Calculated properties

According to DFT (r2SCAN), Ca₅Ni₂As [I4/mcm] has a shear modulus of 21.9 GPa, a tensile modulus of 55.6 GPa, a Poisson's coefficient ν of 0.27, a mass density of 3.24 g/cm3, a modulus of hydrostatic compression of 40.1 GPa and a universal elastic anisotropy (AU) of 0.53.
According to DFT (r2SCAN), VPd₅Al [P4/mmm] has a shear modulus of 70.8 GPa, a tensile modulus of 186 GPa, a Poisson's coefficient ν of 0.31, a mass density of 9.55 g/cm3, a modulus of hydrostatic compression of 163 GPa and a universal elastic anisotropy (AU) of 0.37.
At the r2SCAN+rVV10 level, LaGaBi₂ [P6/mmm] shows a shear modulus of 34.6 GPa, a tensile modulus of 86.8 GPa, a Poisson's coefficient ν of 0.25, a mass density of 8.90 g/cm3, a modulus of hydrostatic compression of 59.0 GPa and a universal elastic anisotropy (AU) of 0.04.
According to DFT (r2SCAN), Sc₄As₃ [I4̄3d] has a shear modulus of 48.2 GPa, a tensile modulus of 123 GPa, a Poisson's coefficient ν of 0.28, a mass density of 4.91 g/cm3, a modulus of hydrostatic compression of 91.3 GPa and a universal elastic anisotropy (AU) of 0.17.
At the DFT (r2SCAN) level, PrTl₃ [Pm3̄m] shows a shear modulus of 21.0 GPa, a tensile modulus of 55.6 GPa, a Poisson's coefficient ν of 0.32, a mass density of 11.2 g/cm3, a modulus of hydrostatic compression of 52.3 GPa and a universal elastic anisotropy (AU) of 0.12.
At the r2SCAN+U+rVV10 level, CsCrI₃ [Pbcn] shows a shear modulus of 5.6 GPa, a tensile modulus of 14.9 GPa, a Poisson's coefficient ν of 0.33, a mass density of 4.80 g/cm3, a modulus of hydrostatic compression of 14.9 GPa and a universal elastic anisotropy (AU) of 5.2.
At the DFT (r2SCAN) level, Bi₃NF₆ [Pbcm] shows a shear modulus of 31.7 GPa, a tensile modulus of 81.9 GPa, a Poisson's coefficient ν of 0.29, a mass density of 8.15 g/cm3, a modulus of hydrostatic compression of 64.5 GPa and a universal elastic anisotropy (AU) of 0.05.
At the DFT (r2SCAN) level, Nb₆CrRu [I4/mmm] shows a shear modulus of 71.6 GPa, a tensile modulus of 192 GPa, a Poisson's coefficient ν of 0.34, a mass density of 8.89 g/cm3, a modulus of hydrostatic compression of 203 GPa and a universal elastic anisotropy (AU) of 0.25.
According to DFT (r2SCAN), Fe₃Sb [Fm3̄m] has a shear modulus of 37.8 GPa, a tensile modulus of 104 GPa, a Poisson's coefficient ν of 0.37, a mass density of 8.88 g/cm3, a modulus of hydrostatic compression of 133 GPa and a universal elastic anisotropy (AU) of 8.2.
At the DFT (r2SCAN) level, HfPdAg [P4/nmm] shows a shear modulus of 58.4 GPa, a tensile modulus of 155 GPa, a Poisson's coefficient ν of 0.33, a mass density of 12.3 g/cm3, a modulus of hydrostatic compression of 148 GPa and a universal elastic anisotropy (AU) of 1.6.
According to DFT (r2SCAN), La₂Rh₄ZnGa₃ [P4̄m2] has a shear modulus of 30.5 GPa, a tensile modulus of 84.6 GPa, a Poisson's coefficient ν of 0.39, a mass density of 8.54 g/cm3, a modulus of hydrostatic compression of 124 GPa and a universal elastic anisotropy (AU) of 0.31.
At the DFT (r2SCAN) level, Ti₆MnFe [I4/mmm] shows a shear modulus of 57.8 GPa, a tensile modulus of 151 GPa, a Poisson's coefficient ν of 0.31, a mass density of 5.46 g/cm3, a modulus of hydrostatic compression of 129 GPa and a universal elastic anisotropy (AU) of 0.75.